Computed values

formula & space group & theory & result \\
\hline
TiCd & Pm$\bar{3}$m, #221 & SCAN & calculated band gap 0.0 eV \\
Pb2HfSnO6 & P4/mmm & GGA-PBE & calculated smallest valence-to-conduction band gap at the same k-point 2.214 eV \\